Simulation summary

DFT-PBEsol run on WMn2Si (P4/mmm), Ge substituting for Si, 1 in 8 (remark: doubtful) finished: total spin moment m_s of the cell = 0.402 μ_B, max. atomic spin moment m_s = 0.031 μ_B
DFT-r2SCAN run on ordered Ga0.25Al0.75N (P-4m2, #115), neutral Al vacancy (site 2 of 2), 32-atom cell finished: total spin moment m_s of the cell = 1 μ_B, max. atomic spin moment m_s = 0.391 μ_B
DD-r²SCANH run on PdSnSe3 (C2/m), neutral Pd vacancy, 30-atom cell finished: total spin moment m_s of the cell = 2 μ_B, max. atomic spin moment m_s = 0.276 μ_B
DFT-r2SCAN run on Tl3CoCl5 (I4/mcm), neutral Tl vacancy (10-fold site), 36-atom cell finished: total spin moment m_s of the cell = 13 μ_B, max. atomic spin moment m_s = 2.606 μ_B
r²SCAN+D3(BJ) run on CuAu-ordered CuAlSe2 (P-4m2), Ni substituting for Cu, 1 in 8 finished: total spin moment m_s of the cell = 1 μ_B, max. atomic spin moment m_s = 0.656 μ_B
MS0 run on MnFeSi4 (P4/mmm, #123), Pb replacing Si (next to 4 Mn and 1 Si), 1 in 36 (remark: doubtful) finished: total spin moment m_s of the cell = 8.025 μ_B
DFT-r2SCAN run on MnO (R-3m, #166), Ag replacing Mn, under -3.6% of biaxial strain in the (0001) plane, 1 in 14 finished: total spin moment m_s of the cell = 4 μ_B, max. atomic spin moment m_s = 4.435 μ_B
optB88-vdW run on tetragonal PbO, Lu replacing Pb, 1 in 16 finished: total spin moment m_s of the cell = 0.999 μ_B, max. atomic spin moment m_s = 0.135 μ_B
HSEsol run on TaWMo3N5 (P3m1, #156), Mn replacing W, 1 in 4 (remark: doubtful) finished: total spin moment m_s of the cell = 3.422 μ_B
TASK run on ordered AlP0.25As0.75 (Pm, #6), neutral P vacancy, 32-atom cell finished: total spin moment m_s of the cell = 0.988 μ_B, max. atomic spin moment m_s = 0.117 μ_B
DFT (LDA) run on KHS (Cmcm), Sb substituting for S, 1 in 8 finished: total spin moment m_s of the cell = 1 μ_B, max. atomic spin moment m_s = 0.625 μ_B
SCAN+rVV10 run on MgAl2O4 (Cmcm, #63), As replacing O (next to 4 Al), 1 in 40 finished: total spin moment m_s of the cell = 1 μ_B, max. atomic spin moment m_s = 0.389 μ_B
DFT-r2SCAN run on ordered Cs1.5Rb0.5CuP (Pm, #6), Si replacing P (10-fold site), 1 in 8 finished: total spin moment m_s of the cell = 1 μ_B, max. atomic spin moment m_s = 0.182 μ_B
DFT-PBEsol run on 3R β-CuCNS (R3m, #160), Sn replacing Cu, 1 in 8 finished: total spin moment m_s of the cell = 1 μ_B
DFT-PBEsol run on La2MoO6 (I41/acd, #142), Cu replacing Mo, 1 in 4 finished: total spin moment m_s of the cell = 5 μ_B, max. atomic spin moment m_s = 1.023 μ_B
HSE12 run on ordered In0.25Ga0.75Se (Pmm2, #25), P replacing Se (site 2 of 4), 1 in 16 (remark: doubtful) finished: total spin moment m_s of the cell = 1 μ_B